Calculated properties

## Au₆AlP₃ (C2), spin-unpolarized
r2SCAN+rVV10 results
V/N: 17.4 Å3/atom